Simulation summary

Q: What does LAK on r2SCAN geometries give for InAlP2 (P-4m2) with a substitutional Cd concentration of 3.4×10²⁰/cm³ (3.12% of Al lattice sites) (non-SOC calculation, ordered alloy host at its undoped r2SCAN lattice constants, periodic neutral impurity array) (remark: not checked against measurements)?
A: The Ec(0.21 of Γ→Z) − E_CBM in the undoped host is 0.137 eV, the variation with doping of Ec − E_CBM for the valley at 0.21 of the way from Γ to Z is -0.008 eV, the energy of the R conduction valley above the CBM, undoped host is 0.323 eV and the change on doping in the energy of the conduction valley at R relative to the band edge is -0.015 eV.